First-principles data

crystal & space group & theory & ΔH$_{f}$ [eV per atom] \\
\hline
Sr2TiVO6 & I4/mmm & r2SCAN+U & -3.20 \\
hexagonal Sc$_{2}$PdB$_{3}$C$_{3}$Bi & P$\bar{6}$, No. 174 & r2SCAN meta-GGA & -0.45 \\
KNaNb2Se4 & P-3m1 & r2SCAN+rVV10 & -1.19 \\
monoclinic InZnAgTe$_{3}$ & Cm, No. 8 & r2SCAN+rVV10 & -0.38 \\